{"formula": "GeSc2Se2Te2", "sg": "No. 119", "case": "-1.2% equibiaxial strain in (001)", "xc": "GGA-PBE", "effective mass of electrons [m₀]": 0.46}